* amorphous InGaZnO4 of low density (5.24 g/cm³), O atom (neighbours Zn at 1.93 Å (which has 3 O), In at 2.11 Å (5 O), In at 2.14 Å (5 O); 3.42 Å from the defect) at an O vacancy (charge +2; the missing O was bonded to 2 Ga and 1 Zn; nearest metals Ga at 2.2 Å, Zn at 2.3 Å, Ga at 2.6 Å, Zn at 3.0 Å and Ga at 3.3 Å): r2SCAN with half a core hole (remark: such values missed their lab check; a learned potential made the glass; the structure isn't a minimum in HSE06; includes a lasting rearrangement of the glass) O K-edge XAS onset shift vs. the same atom in the defect-free structure -0.50 eV, centre-of-gravity shift of the O K-edge absorption spectrum with respect to the same atom in the defect-free cell 0.16 eV
* amorphous In-Zn oxide (In:Zn = 2:1), O atom (bonded to 3 In and 1 Zn; 3.43 Å from the defect) at an O vacancy holding one H (charge +1; as H on metal; the missing O was bonded to 2 In and 2 Zn; nearest metals Zn at 1.8 Å, Zn at 2.0 Å, In at 2.1 Å, In at 3.0 Å and In at 3.7 Å): r²SCAN (remark: not checked against measurements; a learned potential made the glass; includes a lasting rearrangement of the glass; without the cell's charged background, about 0.2 eV higher per unit of positive charge; with the core hole its sign may differ) initial-state O 1s core-level binding energy shift relative to the O average in the defect-free film 0.10 eV, initial-state oxygen 1s core-electron binding energy minus that of the same atom without the defect -0.08 eV
* HSi(NMe2)3 on the clean Pd(111) surface, coverage 0.95 per nm², reacted: split into SiC6H18N3 (on Pd) and H (on Pd), 1 Si-H bond opened: vdW-DF2 (remark: the same calculation in r2SCAN+rVV10 missed its lab check; other products may be lower) adsorption energy with surface reaction, referenced to the gas-phase molecule (exothermic negative) -1.37 eV
* unsupported (0001) nanosheet of 6 cation layers taken from the wurtzite polymorph of ZnO (P6_3mc), (2×2) surface cell of 36 Å², F⁻ added to the positive face and H⁺ to the negative face, 3 of each: r2SCAN+rVV10 (remark: not checked against measurements) relative change in interlayer spacing from the bulk value for cation layers 1 and 2 (layer 1 at the positive face of the polarisation) 4.2 %, relative change in interlayer spacing from the bulk value for cation layers 2 and 3 (layer 1 at the positive face of the polarisation) 1.7 %, relative change in interlayer spacing from the bulk value for cation layers 3 and 4 (layer 1 at the positive face of the polarisation) 1.5 %, relative change in interlayer spacing from the bulk value for cation layers 4 and 5 (layer 1 at the positive face of the polarisation) 1.5 %, relative change in interlayer spacing from the bulk value for cation layers 5 and 6 (layer 1 at the positive face of the polarisation) 1.7 %
* β-Si3N4 (0001) surface without adsorbates, C atom (in C4F5; bonded to F and 2 C; one of 2 alike) of reacted octafluorocyclobutane (split into C4F5 (on N and Si) and 3 × F (on Si)), adsorption density 0.67 nm⁻²: PBEsol ΔSCF on r2SCAN+rVV10 geometries (remark: not checked against measurements; the surface is metastable, as it has a lower form; other products may be lower; less sure, as electrons probably drifted into a level that the hole pulls down) core-level C 1s binding-energy shift (relative to C bonded to 2 F and 2 C in gaseous C4F8) -3.26 eV
* the reaction MoCl5* + Si* → MoCl4* + SiCl* on Si-terminated Mo3Si(110) precovered with 8.9 Si per nm², 1.35 nm² cell: optB88-vdW//rev-vdW-DF2 (remark: the same calculation in rev-vdW-DF2 missed its lab check on clean surfaces' barriers; it may split as it lands) Ea relative to separately adsorbed reactants 0.68 eV
* clean Si(001)-(2×1) surface, reaction Si3H8(g) → Si3H7* + H* (dissociative adsorption) at facing atoms of two dimer rows (bare Si and bare Si), 2.36 nm² surface cell: r2SCAN+rVV10 (remark: this method missed its lab check on barriers; no saddle was found; the barrier from the intact adsorbed state is unknown) activation energy from the start of the reaction path 0.00 eV
* Sc-substituted m-phase Hf0.25Zr0.75O2 (P21/c) with a Sc cation fraction of 12.5% and a compensating O-vacancy fraction of 3.12%, zero pressure, one Zr21Hf7Sc4O62 SQS: PBEsol (remark: not checked against measurements) ε∞ (mean) 5.09